Task: estimate the HSE06 + spin-orbit coupling result for electrons in ordered HgSe0.75S0.25 [Pmn21].
Answer: Seebeck coefficient at 300 K and a carrier concentration of 1e+18 cm⁻³ -85 μV K⁻¹ and Seebeck coefficient at 300 K and a carrier concentration of 1e+19 cm⁻³ -37 μV K⁻¹